Within DFT (r2SCAN), Al2WO6 [P4_2/mnm, #136] is found to have an ε_elec from r2SCAN of 4.49.
ZnIn2GeN4 [I-42m, #121] was studied in DFT (r2SCAN), where its ε_elec from r2SCAN equals 7.02.
Within DFT (r2SCAN), NiSi3P4 [I-42m, #121] is found to have an ε_elec from r2SCAN of 16.02.
Within DFT (r2SCAN), wolframite InTaO4 [P2/c, #13] is found to have an ε_elec from r2SCAN of 4.50.
Within DFT (r2SCAN), LuCuS2 [P3m1, #156] is found to have an ε_elec from r2SCAN of 7.61.
ScO2 [C2/m, #12] was studied in DFT (r2SCAN), where its ε_elec from r2SCAN equals 4.48.
MgCdZn2Se4 [I-42m, #121] was studied in DFT (r2SCAN), where its ε_elec from r2SCAN equals 5.77.
cation-ordered orthorhombic ZnTiN2 was studied in DFT (r2SCAN), where its ε_elec from r2SCAN equals 7.25.
BaSi7P10 [P1, #1] was studied in DFT (r2SCAN), where its ε_elec from r2SCAN equals 10.01.
Within DFT (r2SCAN), ZnAl2GeN4 [Pmn2_1, #31] is found to have an ε_elec from r2SCAN of 4.79.
NaSmTe2 [R-3m, #166] was studied in DFT (r2SCAN), where its ε_elec from r2SCAN equals 6.70.
CdAlBiTe [R3m, #160] was studied in DFT (r2SCAN), where its ε_elec from r2SCAN equals 11.78.